- zinc blende GeSi, Ca on the Si site (Ca_Si): r²SCAN distance from the Ca atom to its nearest neighbour, Ge (charge -2) 2.76 Å, displacement of the Ca atom from the lattice site (charge -2) 1.12 Å